DFT results

r2SCAN run on AuCuSn2, (10-10) film, about 7 Å thick, with In for the outermost Sn finished: workfunction = 3.95 eV
LDA run on Ti2N2FBr, neutral N vacancy (site 2 of 2) in a sheet, 24-atom cell (remark: doubtful) finished: workfunction = 5.78 eV
PBEsol run on Mo3InSe3 [P63/m], (0001) surface, 11.2 Å film finished: workfunction = 4.54 eV
PBEsol run on ScAgGe [P-62m], (10-10) surface, 15.7 Å film finished: workfunction = 4.32 eV
PBE run on ordered InSe₀.₅S₀.₅, antimony substituting for selenium (SbSe) in a sheet, 25% Sb (remark: doubtful) finished: workfunction = 5.28 eV
r2SCAN run on Ni₂Co₃Ru [No. 47], (110) surface, 8.1 Å film (remark: doubtful) finished: workfunction = 5.07 eV
PBE run on CrB-type nickel monoboride, (001) surface, 5.9 Å film finished: workfunction = 5.11 eV
optB88-vdW run on BeNi, (110) film, about 11 Å thick, with Ti for the outermost Be finished: workfunction = 3.80 eV
AM05 run on L11 NiCu [R-3m], (10-10) surface, 5.7 Å film (remark: doubtful) finished: workfunction = 4.66 eV
r2SCAN run on Mn4Cu [R-3m], (10-11) surface, 6.4 Å film (remark: doubtful) finished: workfunction = 4.44 eV
PBEsol run on ZnPtAs2 [R3m], (11-20) surface, 6.0 Å film finished: workfunction = 4.89 eV
PBE+D3(BJ) run on InSbTe₃ [No. 12], 2D sheet, 2 layers finished: workfunction = 4.87 eV